DFT results

the AlH(CH3)2 adsorbate on the Al3Sc(111) slab with mixed Al–Sc termination and a pre-existing I adlayer of 5.2 atoms/nm² (1.16 nm² cell) was studied in r²SCAN+rVV10//rev-vdW-DF2 (remark: the same calculation in rev-vdW-DF2 missed its lab check on clean surfaces; an adsorbed state may be short-lived), where its adsorption energy E_ads (negative = bound) equals -1.29 eV.
Within HSE06-D3//r²SCAN+rVV10, HfCp(NMe2)3 adsorbed on amorphous HfO2 with 6.7 F per nm² (coverage 0.84 per nm², intact) (remark: not checked against measurements; one small patch, and a learned potential made the glass; the surface is metastable, as it has a lower form) is found to have an adsorption energy (negative if bound) of -2.44 eV.